diamond cubic silicon, C–Au defect pair (C$_{Si}$–Au$_{Si}$), charge 0, spin 1/2, about Cs symmetry, nucleus: Si with 4 Si at 2.35 to 2.38 Å, 5.86 Å from the atom with the most spin, mean of 2 alike / PBEsol on HSE06 geometries / net spin within the atom's Voronoi cell 0.033 electrons
4H-silicon carbide, Co at an interstitial site, 4H polytype, charge 0, spin 1/2, about Cs symmetry, nucleus: Si with 4 C at 1.81 to 1.89 Å, 3.79 Å from the atom with the most spin / HSE06 (remark: this charge is never the stable one) / net spin within the atom's Voronoi cell 0.005 electrons / s-projected spin magnetization within the atom's PAW sphere 0.003 electrons / PAW-sphere p spin population of the atom 0.005 electrons
β-silicon nitride, Pt on the Si site, charge -3, spin 1/2, about C1 symmetry, nucleus: Si with 4 N at 1.66 to 1.77 Å, 3.26 Å from the atom with the most spin / r²SCAN on HSE06 geometries / net spin within the atom's Voronoi cell 0.007 electrons
corundum (alumina), Zr on the Al site, charge 0, spin 1/2, about C1 symmetry, nucleus: Zr with 6 O at 1.99 to 2.19 Å, part of the defect and with the most spin / HSE06 / net spin within the atom's Voronoi cell 0.701 electrons / s-projected spin magnetization within the atom's PAW sphere 0.060 electrons / PAW-sphere p spin population of the atom -0.001 electrons / d contribution to the site's PAW-sphere spin magnetisation 0.556 electrons / f component of the site's PAW-sphere spin magnetisation 0.001 electrons
alpha-quartz SiO2 (P3221), Ga on Si's site next to N on O's site, charge 0, spin 1, about C1 symmetry, nucleus: Si with 3 O at 1.59 Å and 1 N at 1.77 Å, 1.77 Å from the atom with the most spin / DD-PBE0 on HSE06 geometries / net spin within the atom's Voronoi cell 0.008 electrons
m-hafnium oxide, Ti at an interstitial site, charge -1, spin 1/2, about C1 symmetry, nucleus: Hf with 7 O at 2.03 to 2.27 Å, 5.09 Å from the atom with the most spin / DD-PBE0 on HSE06 geometries / net spin within the atom's Voronoi cell 0.007 electrons
Si2N2O (Cmc21), B on Si's site, charge +1, spin 1, about C1 symmetry, nucleus: Si with 1 O at 1.61 Å and 3 N at 1.70 to 1.82 Å, 3.4 Å from the atom with the most spin, mean of 2 alike / DD-PBE0 on HSE06 geometries / net spin within the atom's Voronoi cell -0.004 electrons